{"formula": "BaCu₂O₃", "sg": "Cmmm", "xc": "PBEsol", "DOS within ~0.4 eV of EF [states/eV per atom]": 0.308}